DFT results

With DFT (PBEsol), we obtain for rhombohedral Li2Au2Sn [#166] a density ρ of 10.25 g/cm3 and a DOS at E_F of 0.28 per eV per atom. When Bi2Te2S (R-3m) is measured, the density is 7.4 g/cm³ (tetradymite, specific gravity of mineral). Calculations on tetradymite (Bi2Te2S) with r²SCAN+rVV10 yield a density ρ of 7.33 g/cm3, a formation energy with respect to competing phases of -11 meV atom⁻¹ and an E_coh of 2.98 eV atom⁻¹. With r²SCAN+rVV10, we obtain for ZrOF2·2H2O [Pnnm] a density ρ of 2.96 g/cm3, a formation energy with respect to competing phases of 68 meV atom⁻¹ and an E_coh of 4.74 eV atom⁻¹. Calculations on orthorhombic CdAsP [#24] with DFT (r2SCAN) yield a density ρ of 5.06 g/cm3, a formation energy with respect to competing phases of 30 meV atom⁻¹ and an E_coh of 2.59 eV atom⁻¹.